When MgGa2O4 in Cmce is calculated with r²SCAN, the calculated band gap is 2.52 eV.

We ran GGA-PBEsol on SbIn3S4Te2 in Cm (remark: doubtful) and found that its hole mass (harmonic mean over directions) is 0.787 m_e.

When EuCuTeF in P4/nmm is calculated with PBEsol+SOC, the largest spin moment on one atom is 6.607 μB and the largest orbital moment on one atom, in size is 0.082 μB.

When In3Ga3AsN5 in Pm is calculated with HSE, the density is 6.226 g/cm³, the mean distance to the nearest neighbour is 2.039 Å, the lattice constant a is 5.920 Å, the lattice constant b is 10.56 Å, the lattice constant c is 5.959 Å and the β of the conventional cell is 91.34 °.